First-principles data

MS0 predicts that tetragonal Ag1 Ba1 Mg2 Zn1 in I4mm, #107 (remark: doubtful: it includes the strain energy of another functional's geometry) has a formation energy from the elements of -0.21 eV/atom.
hybrid DFT (HSE06) gives monoclinic Ir1 Ni5 in Cm, #8 (remark: doubtful: it includes the strain energy of another functional's geometry) a formation energy from the elements of -0.01 eV/atom.
MACE-MPA-0 (machine-learned potential) predicts that hexagonal B1 Ge1 Mn6 Si1 in P6̄, #174 has a formation energy from the elements of -0.29 eV/atom.
rev-vdW-DF2 predicts that cubic Ag1 Al1 Hf1 Pd1 in F4̄3m, #216 has a formation energy from the elements of -0.51 eV/atom.